First-principles data

## Mo2PtCu (Pmm2)
PBEsol+DMFT results
largest lasting moment of a d shell in the paramagnet: 0.121 μB
largest instantaneous moment of a d shell: 1.760 μB
mass enhancement of the quasiparticles: 1.098

## infinite-layer SrCuO2 (P4/mmm), +4.5% shear strain between [110] and [001]
PBEsol+DMFT results
largest lasting moment of a d shell in the paramagnet: 0.161 μB
largest instantaneous moment of a d shell: 0.748 μB
mass enhancement of the quasiparticles: 1.575

## Cr5S4 (I4/m), on the lattice of V5S4
PBEsol+DMFT results
largest lasting moment of a d shell in the paramagnet: 1.592 μB
largest instantaneous moment of a d shell: 2.534 μB
mass enhancement of the quasiparticles: 3.034

## Pd2NiSn4 (R-3m)
PBEsol+DMFT results
largest lasting moment of a d shell in the paramagnet: 0.051 μB
largest instantaneous moment of a d shell: 0.974 μB
mass enhancement of the quasiparticles: 1.103

## ZrIrCoAl (F-43m), +2.4% biaxial strain in the (001) plane
PBEsol+DMFT results
largest lasting moment of a d shell in the paramagnet: 0.764 μB
largest instantaneous moment of a d shell: 1.547 μB
mass enhancement of the quasiparticles: 2.383

## VAu4 (Fmmm)
PBEsol+DMFT results
largest lasting moment of a d shell in the paramagnet: 1.553 μB
largest instantaneous moment of a d shell: 2.431 μB
mass enhancement of the quasiparticles: 2.348

## MoSnS2Se2 (P-6m2)
PBEsol+DMFT results
largest lasting moment of a d shell in the paramagnet: 0.121 μB
largest instantaneous moment of a d shell: 1.774 μB
mass enhancement of the quasiparticles: 1.047

## CoIrAg (I4mm), on the lattice of CoNiAg
PBEsol+DMFT results
largest lasting moment of a d shell in the paramagnet: 0.577 μB
largest instantaneous moment of a d shell: 1.567 μB
mass enhancement of the quasiparticles: 1.537

## Mn2Fe2Ni (I4mm), -0.5% uniaxial strain along [001]
PBEsol+DMFT results
largest lasting moment of a d shell in the paramagnet: 3.603 μB
largest instantaneous moment of a d shell: 3.743 μB

## YNi2GeAs (I4mm)
PBEsol+DMFT results
largest lasting moment of a d shell in the paramagnet: 0.041 μB
largest instantaneous moment of a d shell: 0.967 μB
mass enhancement of the quasiparticles: 1.179

## Hf2NbAlC4 (Pmmm)
PBEsol+DMFT results
largest lasting moment of a d shell in the paramagnet: 0.034 μB
largest instantaneous moment of a d shell: 1.629 μB
mass enhancement of the quasiparticles: 1.011

## TiAuAl (I4mm)
PBEsol+DMFT results
largest lasting moment of a d shell in the paramagnet: 0.246 μB
largest instantaneous moment of a d shell: 1.665 μB
mass enhancement of the quasiparticles: 1.224